Simulation summary

Formula, Case, Theory, Remark, Result
polar o-phase (Pca21) ZrO2 (111) film with 5 layers of metal ions and vacuum on both sides, "c-axis polarization, 3 HCl added to each side of the slab, in-plane cell area 46 Å²", r2SCAN+rVV10, not checked against measurements; includes the effect of the field from its faces' net charge; it may have no barrier to the lower form; only metastable, "excess energy per surface area (mean of both faces, relative to the crystal and free HCl at 0 K) -0.017 J/m²; energy relative to the bulk monoclinic (P21/c) phase and free HCl at 0 K 30.0 meV per cation; energy change from the bare film (per HCl taken up, negative if favorable) -1.528 eV; energy above the lowest structure found for this film 5 meV per cation"
polar o-phase (Pca21) Hf0.5Zr0.5O2 (010) film with 2 layers of metal ions and vacuum on both sides, "P ∥ c, alternating Hf/Zr planes, unpassivated", HSE06 on r2SCAN+rVV10 geometries, "not checked against measurements; the film left that phase as it relaxed, and what it became depends on the search", "excess energy per surface area (mean of both faces, relative to the crystal) 1.580 J/m²; energy relative to the bulk monoclinic (P21/c) phase 1376.4 meV per cation; magnitude of the difference between its faces' vacuum levels 0.00 eV"